Computed values

formula & symmetry & theory & E_f [eV/atom] \\
\hline
Ge2ClF3 & P213 & r2SCAN+rVV10 & -1.87 \\